Task: estimate the r2SCAN+rVV10 result for monoclinic (P21/c) ZrO2 with N on 1.56% of the anion sites and F on 1.56% of the anion sites (variable-cell relaxation to zero stress, Zr32O62NF supercell) (remark: not checked against measurements).
Answer: bulk modulus (Voigt–Reuss–Hill average) 178 GPa and Hill-averaged shear modulus 92 GPa

Q: What does HSE06-D3(BJ)//r2SCAN+rVV10 give for the reaction O-H* + O-Zr(NEtMe)3* → (O)2Zr(NEtMe)2* + HNEtMe (later ligand exchange; following O-H* + Zr(NEtMe)4 → O-Zr(NEtMe)3* + HNEtMe; the grafted Zr is bonded to one O and one OH of the surface) on amorphous InGaZnO4 with 6.9 OH/nm² (1.16 nm² supercell) (remark: not checked against measurements; one patch of a glass that a learned potential made)?
A: The ΔE_rxn (separated products, best site found) is 0.37 eV.